## Pb₅S₄Se in C2/m
PET-MAD-S 1.6 (machine-learned potential) results
compression modulus: 54 GPa

## Fe(001) surface in Fm3̄m, 3.4 Å thick film
PET-MAD-S 1.6 (machine-learned potential) results
γ_surf: 3.42 J m-2
measured: Fe (phase not stated): mean surface energy 1.95 J/m² (solid-vapor surface)

## AuCu₃Sn₄(101̄0) surface in P3̄m1, 7.4 Å thick film
PBE+D3(BJ) results
D(E) averaged from about 0.2 eV below to about 0.2 eV above EF: 0.546 states/eV per atom

## AsCeS(100) surface in P4/nmm, 5.9 Å thick film
r²SCAN results
work function φ: 4.15 eV